Calculated properties

At the RPBE//rev-vdW-DF2 level, COOH adsorbed on Mo(110) precovered with 1.7 PhEt per nm² (1.75 nm² cell, PhEt: ethylbenzene) (remark: the same calculation in rev-vdW-DF2 missed its lab check on clean surfaces; the search may have missed a lower arrangement of the layer; the clean surface's cell may differ in width) shows a change in adsorption energy relative to the clean surface (positive = weaker binding) of 0.05 eV.
According to HSE06, a P substitutional on O in tetragonal lead(II) titanate (No. 99) (on the 1b site with 1 Ti neighbours at a mean 1.76 Å) (remark: not checked against measurements) has a lowest stable charge state of -1 e.